With r²SCAN, we obtain for orthorhombic WTe₂ (remark: doubtful: it includes the strain energy of another functional's geometry) an E_f of -0.12 eV atom⁻¹. Measurements on it find a formation enthalpy of -38 kJ/mol, or -0.131 eV/atom (single crystal, 298.15 K, fluorine combustion calorimetry).

Calculations on Zn2CdHgSe4 in I-42m with SevenNet-0+D3(BJ) (machine-learned potential) yield an E_f of -0.51 eV atom⁻¹.

Calculations on a 2D form of VMoS₄ in Cm (1 layer) with MACE-MPA-0 (machine-learned potential) (remark: doubtful: it includes the strain energy of another functional's geometry) yield an E_f of -0.87 eV atom⁻¹.

Calculations on GaMg₃ in Pm3̄m with r²SCAN yield an E_f of -0.08 eV atom⁻¹.

With r²SCAN, we obtain for Ba2AgO3 in Immm an E_f of -2.04 eV atom⁻¹.

With LDA, we obtain for Ga₂AgCuV₄ in Pm (remark: doubtful: it includes the strain energy of another functional's geometry) an E_f of -0.05 eV atom⁻¹.

With r²SCAN, we obtain for Sn₂Au₄La₃ in C2/m an E_f of -0.92 eV atom⁻¹.

With PET-MAD-S 1.6 (machine-learned potential), we obtain for InAg₂BaSe₄ in I4̄2m an E_f of -0.90 eV atom⁻¹.

Calculations on AgAuCu2In8 in I4/mmm with SCAN (remark: doubtful: it includes the strain energy of another functional's geometry) yield an E_f of -0.15 eV atom⁻¹.

Calculations on BiCuBaTe₃ in P2₁/m with WC (remark: doubtful: it includes the strain energy of another functional's geometry) yield an E_f of -0.68 eV atom⁻¹.

Calculations on chalcopyrite CuInSe2 in I-42d with r²SCAN yield an E_f of -0.56 eV atom⁻¹. In the lab, it shows a formation enthalpy of -200 kJ/mol.

With MACE-MPA-0 (machine-learned potential), we obtain for CoPrGe in P4/nmm an E_f of -0.59 eV atom⁻¹.

Calculations on Bi₂Pb₂AsPO₁₀ in P1 with HSE06 yield an E_f of -1.55 eV atom⁻¹.

With HSE06, we obtain for ordered ZnSe₀.₅S₀.₂₅Te₀.₂₅ in I4̄2m an E_f of -0.80 eV atom⁻¹.

Calculations on Y4Sc3 in I4/mmm with LDA (remark: doubtful: it includes the strain energy of another functional's geometry) yield an E_f of 0.05 eV atom⁻¹.

Calculations on LaScZn2 in P4/mmm with HSE06 (remark: doubtful: it includes the strain energy of another functional's geometry) yield an E_f of -0.33 eV atom⁻¹.